Within transition-state theory on ωB97M-V//r2SCAN+rVV10, tetrakis(dimethylamido)hafnium adsorbed on a full inhibitor layer of 1-hexyne (bound by BuCCH + OH* → C6H9* + H2O; 5.0 per nm²), less one molecule per cell, on a-HfO2 slab with 6.7 surface OH per nm² (1.19 nm² surface unit cell, gas-phase pressure of 10 Pa) (remark: not checked against measurements; one patch of a glass that a learned potential made; with estimated vibrations) is found to have a base-10 logarithm of the equilibrium fractional coverage of the intact adsorbate at 250 °C, without reactions of -6.4.